Calculated properties

crystal & symmetry & method & distance to the next valence band [eV] \\
\hline
KLiN2H4S2O6 & P21, No. 4 & r2SCAN meta-GGA & 0.00 \\
Zr2N2Se & Immm, No. 71 & r2SCAN meta-GGA & 0.01 \\
C10H5F4MnO2 & P-1 & r2SCAN+rVV10 & 0.01 \\
CsLi2Br2Cl & Cmcm, No. 63 & r2SCAN+rVV10 & 0.00 \\